{"compound": "Sc2Cu2Zn3", "space_group": "C2/m", "method": "vdW-DF3-opt1", "density of states within about 0.2 eV of the Fermi energy [states/eV per atom]": 0.621}
{"compound": "ordered Cd0.25Hg0.75Se0.5Te0.5", "space_group": "#160", "system": "neutral Cd monovacancy (VCd), 32-atom cell", "method": "r2SCAN", "calculated electronic gap between occupied and empty levels [eV]": 0.000}
{"compound": "In2BSb3", "space_group": "#119", "method": "PBEsol", "elastic constant C33 [GPa]": 86.80, "elastic constant C44 [GPa]": 29.40, "Poisson's ratio νH in the Hill approximation": 0.319, "empirically estimated Vickers hardness [GPa]": 3.367, "aggregate compressional wave velocity VP [km s⁻¹]": 3.766, "polycrystalline shear wave velocity [km s⁻¹]": 1.942}
{"compound": "MgRh2In", "space_group": "#63", "method": "r2SCAN", "ΔHf [eV/atom]": -0.59}
{"compound": "(001) V3Cr2 surface", "space_group": "#139", "system": "7.3 Å film", "method": "SevenNet-0 (machine-learned potential)", "surface energy σ [J/m²]": 3.01}
{"compound": "ordered TiAuAl1.5Ga0.5", "space_group": "#69", "method": "r2SCAN", "mean atomic volume [Å³/atom]": 15.7}
{"compound": "chalcopyrite ZnSnP2", "space_group": "#122", "system": "Hf replacing Sn (HfSn), 1 in 8", "method": "LDA", "remark": "doubtful: it includes the strain energy of another functional's geometry", "energy of substitution [eV]": -0.62}
{"compound": "Pd5Al3", "space_group": "#55", "system": "Sn replacing Al (SnAl) (8-fold site), 1 in 12", "method": "PET-MAD-S 1.6 (machine-learned potential)", "energy of substitution [eV]": 1.49}
{"compound": "WN2", "space_group": "#227", "system": "Se replacing N (SeN), 1 in 16", "method": "rVV10", "calculated maximum bandgap in the neighbourhood of the Fermi energy [eV]": 0.969, "calculated electronic gap between occupied and empty levels [eV]": 0.000}
{"compound": "(100) CaRhGa3 surface", "space_group": "#107", "system": "8.4 Å film", "method": "r2SCAN+rVV10", "surface energy σ [J/m²]": 1.18}
{"compound": "Cu2GeS3", "space_group": "Imm2", "system": "Te substituting for S (next to 2 Cu and 2 Ge), 1 in 15", "method": "GAM", "remark": "doubtful: it includes the strain energy of another functional's geometry", "energy of substitution [eV]": 0.65}
{"compound": "NbTa7Mo", "space_group": "#44", "method": "r2SCAN", "D_calc [g/cm^3]": 15.15, "average nearest-neighbor distance [Å]": 2.808, "lattice parameter a [Å]": 3.270, "b [Å]": 9.878, "c-axis length [Å]": 9.876, "Mo–neighbour distance averaged over the 8 closest atoms [Å]": 2.797}